We ran HSE06 hybrid DFT on a Si dangling bond (backed by three Si) with added H near the interface of HfO2/SiO2 on Si(001) (model 2) (interface 1 (SiO₂ on the upper Si(001) face), 0.8 Å into the Si) (remark: one site in one model; shallow levels aren't counted; a lower structure may be missing) and found that its defect charge stable across the Si bandgap is 0.00 e.